Calculated properties

Q: What does SevenNet-l3i5 (machine-learned potential) give for δ1-MoN (11-20) (7.2 Å thick film)?
A: The surface energy per unit area is 1.71 J/m².

Q: What does PET-OMat-S (machine-learned potential) give for Fe3Mn3HfSi5Ge (P1) (remark: not the ground state)?
A: The mean atomic volume is 12.7 A^3/atom.

Q: What does rev-vdW-DF2 give for a (001)-oriented surface of hafnium titanium nitride Hf2TiN3 (Immm) (14.0 Å thick film) (remark: doubtful: it includes the strain energy of another functional's geometry)?
A: The surface energy per unit area is 3.23 J/m².

Task: estimate the DFT (LDA) result for SnSiGe2 (100) (C2/m) (slab thickness 20.5 Å, H-passivated) (remark: doubtful: it includes the strain energy of another functional's geometry).
Answer: excess energy per unit surface area vs. the bulk and free H2 molecules 0.191 J/m²

Task: estimate the revPBE+D3(BJ) result for the (11-20) surface of In3GaN3As (P3m1) (3.6 Å film).
Answer: calculated smallest direct gap 1.520 eV

Q: What does PET-OMAD-S (machine-learned potential) give for a (001)-oriented surface of GaAl2 intermetallic (C2/m) (14.1 Å thick film)?
A: The surface energy per unit area is 0.77 J/m².

Q: What does hybrid DFT (HSE06) give for P_Al^{×} in wurtzite AlP (cell size N_atoms = 36)?
A: The calculated largest spacing between adjacent energy levels near the Fermi level is 1.045 eV and the calculated energy gap between occupied and unoccupied states is 0.921 eV.
As measured, undoped AlP (F-43m) has a band gap of 2.42 eV (298 K).

Task: estimate the DFT-PBEsol result for PdNi3 (Pmmm).
Answer: density of states within about 0.2 eV of the Fermi energy 1.634 states/eV per atom, spin polarization P close to the Fermi level -78.68 % and max. atomic spin moment ms 0.743 μ_B